First-principles data

DFT (LDA) run on TiTaNiAu (space group P4mm) finished: calculated energy gap = 0.00 eV
rev-vdW-DF2 run on Zn3Y6Al2In (space group Immm) (remark: doubtful: it includes the strain energy of another functional's geometry) finished: E_form = -0.46 eV per atom
vdW-DF-cx run on rhombohedral SbAl3BAs5 (space group R3m) finished: DOS within ~0.2 eV of EF = 0.328 states/eV per atom
DFT-PBEsol run on monoclinic Ga2Ca3Sb4 (space group C2/c) (remark: without LO-TO splitting) finished: highest optical phonon frequency at Γ = 220 cm-1